At the r²SCAN+rVV10 level, PSeAt [P21/c] shows a volume per atom of 31 Å³ per atom. According to r²SCAN+rVV10, CsCuPSe3 [P21/c] has an average volume of cesium atoms by Bader partitioning of 37.1 Å3, an average volume of copper atoms by Bader partitioning of 15.7 Å3, an average volume of phosphorus atoms by Bader partitioning of 14.6 Å3 and an average volume of selenium atoms by Bader partitioning of 33.1 Å3. According to r²SCAN+rVV10, the sodium americium bromide Na3AmBr6 [R3] has an average Bader charge of Na of 0.88 e, an average Bader charge of Am of 1.90 e and an average Bader charge of Br of -0.75 e. At the r2SCAN meta-GGA level, intermetallic Co8Ga [I4/mmm] shows a reflectance at 450 nm of 59 %, a reflectance at 550 nm of 65 %, a reflectance at 633 nm of 68 % and a reflectance at 650 nm of 68 %.